Computed values

With HSEsol, we obtain for Zn30OTe24S5 (P1) a ρ_calc of 5.62 g/cm³ and an energy relative to competing phases of 53 meV/atom.